Calculated properties

* single Rh-for-Si substitution 2.8 Å deep in the Si/Ti-terminated C54-TiSi₂(131) slab, axes a < b < c: BEEF-vdW on rescaled rev-vdW-DF2 geometries (remark: the same calculation in rev-vdW-DF2 missed its lab check on pure metals) substitution energy (Rh taken from solid Rh, Si returned to solid Si) 0.42 eV, segregation energy (from the like site 4.6 Å deep, negative if this site is favored) -0.58 eV